Computed values

Within HSE06, MnIrCoAl (P42/mmc) (remark: doubtful: it includes the strain energy of another functional's geometry) is found to have an energy relative to the F-43m order of 28.98 meV/atom.